DFT results

Crystal, System, Theory, Vacuum work function [eV]
HfSnSe4, "sheet, -0.5% biaxial strain in its plane", HSEsol, 6.21